{"compound": "a regular C-C bond with added H near the interface of SiO2 on the polar faces of 4H-SiC (model 4)", "system": "1.1 Å into the 4H-SiC from interface 1, the Si face, (0001), of 4H-SiC against SiO2", "method": "hybrid DFT (HSE06)", "remark": "one site in one model; the passivant doesn't stay bonded at the defect; the defect moves or rebonds away from this site; this method missed its lab check", "transition level above valence band of 4H-SiC (+1/0) [eV]": 1.69, "transition level above valence band of 4H-SiC (0/-1) [eV]": 2.27}
{"compound": "threefold-coordinated Si atom with one dangling bond and three C neighbours, near the interface between Al2O3 and 4H-SiC(0001)", "system": "0.9 Å deep in 4H-SiC, interface 1, Si-face (0001) 4H-SiC/Al2O3", "method": "HISS", "remark": "one site in one model; the same calculation in HSE06 failed its lab check", "transition level above valence band of 4H-SiC (+1/0) [eV]": 1.97, "transition level above valence band of 4H-SiC (0/-1) [eV]": 3.04}